When Mo3 Re1 S6 Te2 (space group P1) is calculated with vdW-DF-cx, the N(E) within ~0.4 eV of E_F is 0.253 states/eV per atom.